Calculated properties

When LiAgAl2TeSe3 [Cm] is calculated with r²SCAN, the highest zone-centre vibration of the computed cell is 398.1 cm⁻¹ and the energy of mixing from LiAgAl2Se4 and LiAgAl2Te4 in the I-42m structure is 9.943 meV/atom. We ran DFT-LDA on Cd2Ge2PSbAs2 [C2] and found that its highest zone-centre vibration of the computed cell is 350.8 cm⁻¹. When CsKH2S2 [Pm] is calculated with r²SCAN, the highest zone-centre vibration of the computed cell is 2660 cm⁻¹ and the energy of mixing from KHS and CsHS in the R3m structure is 26.77 meV/atom. When AgCuIn2Se2S2 [P1] is calculated with DFT-LDA, the highest zone-centre vibration of the computed cell is 314.3 cm⁻¹. When aluminum [R-3m] is calculated with MACE-MPA-0 (machine-learned potential), the highest zone-centre vibration of the computed cell is 241.3 cm⁻¹. We ran EAM (force field) on PtPdCo3Ni [R3m] and found that its highest zone-centre vibration of the computed cell is 455.4 cm⁻¹. When La2YCuO6 [P2/m] is calculated with SevenNet-0 (machine-learned potential), the highest zone-centre vibration of the computed cell is 555.1 cm⁻¹. We ran r²SCAN on LiCuIn2TeSe3 [Cm] and found that its highest zone-centre vibration of the computed cell is 350.0 cm⁻¹ and its energy of mixing from LiCuIn2Te4 and LiCuIn2Se4 in the I-42m structure is 8.305 meV/atom. We ran PET-OMat-S (machine-learned potential) on Ti2CuAl3 [R-3m] and found that its highest zone-centre vibration of the computed cell is 511.1 cm⁻¹. We ran r²SCAN on Cd4Al2AsPN8 [Pm] and found that its highest zone-centre vibration of the computed cell is 937.8 cm⁻¹ and its energy of mixing from Cd2AlPN4 and Cd2AlAsN4 in the Pmn21 structure is 4.542 meV/atom. We ran GGA-PBEsol on PbCu2O3 [P2/m] and found that its highest zone-centre vibration of the computed cell is 581.9 cm⁻¹. We ran HSE06+D3 on YSeCl [Pmmn] and found that its highest zone-centre vibration of the computed cell is 262.2 cm⁻¹. When Ga4AsP3 [Amm2] is calculated with GGA-PBEsol, the highest zone-centre vibration of the computed cell is 385.1 cm⁻¹ and the energy of mixing from GaAs and GaP in the P42/mnm structure is 5.691 meV/atom. We ran r²SCAN on AgTaO3 [R-3c] and found that its highest zone-centre vibration of the computed cell is 926.6 cm⁻¹. We ran PBEsol+D3 on MgCd3SeTe2S [Pm] and found that its highest zone-centre vibration of the computed cell is 356.4 cm⁻¹. We ran GGA-PBEsol on barium peroxide [C2/m] and found that its highest zone-centre vibration of the computed cell is 916.4 cm⁻¹. When kesterite CuAgZnSnS4 is calculated with HISS, the highest zone-centre vibration of the computed cell is 358.0 cm⁻¹ and the energy of mixing from Cu2ZnSnS4 and Ag2ZnSnS4 in the I-4 structure is 13.07 meV/atom. When Ca5MgLa4 [P2/m] is calculated with PET-MAD-S 1.6 (machine-learned potential), the highest zone-centre vibration of the computed cell is 193.0 cm⁻¹. When Sn2Sb2Te3Se2 [Cm] is calculated with MACE-MPA-0 (machine-learned potential), the highest zone-centre vibration of the computed cell is 149.9 cm⁻¹. We ran r²SCAN on germanium dioxide [Fddd] and found that its highest zone-centre vibration of the computed cell is 831.4 cm⁻¹. We ran HISS+SOC on MgCdSe2 [I-42d] and found that its highest zone-centre vibration of the computed cell is 294.4 cm⁻¹. When SrCaO4 [P2/c] is calculated with HSE, the highest zone-centre vibration of the computed cell is 953.4 cm⁻¹ and the energy of mixing from SrO2 and CaO2 in the C2/c structure is 12.75 meV/atom. When YIn3N4 [P-43m] is calculated with r²SCAN, the highest zone-centre vibration of the computed cell is 599.9 cm⁻¹. When Ag3AlGa2S6 [P31m] is calculated with r²SCAN, the highest zone-centre vibration of the computed cell is 389.2 cm⁻¹ and the energy of mixing from AgAlS2 and AgGaS2 in the P3m1 structure is 1.580 meV/atom. We ran MACE-MPA-0 (machine-learned potential) on Ni3Sb [P63/mmc] and found that its highest zone-centre vibration of the computed cell is 219.5 cm⁻¹. When CuHgInS3 [P1] is calculated with MACE-MPA-0 (machine-learned potential), the highest zone-centre vibration of the computed cell is 298.8 cm⁻¹. When C3Si5 [I-42m] is calculated with r²SCAN, the highest zone-centre vibration of the computed cell is 734.0 cm⁻¹. We ran SevenNet-l3i5 (machine-learned potential) on Ti3ZnIn2 [P4/mmm] and found that its highest zone-centre vibration of the computed cell is 240.8 cm⁻¹. When CsKCu2Cd2S4 [Cmm2] is calculated with GGA-PBEsol, the highest zone-centre vibration of the computed cell is 403.6 cm⁻¹. We ran MACE-MPA-0+D3(BJ) (machine-learned potential) on LaAsO4 [I41/amd] and found that its highest zone-centre vibration of the computed cell is 831.9 cm⁻¹. We ran GGA-PBEsol on Rb2TaF4 [Fmmm] (remark: doubtful: the cells may differ in a second way, such as a distortion that only some of them made, so their differences needn't come from the stated change) and found that its highest zone-centre vibration of the computed cell is 449.2 cm⁻¹. When barium stannate [Cmcm] is calculated with r²SCAN, the highest zone-centre vibration of the computed cell is 650.1 cm⁻¹.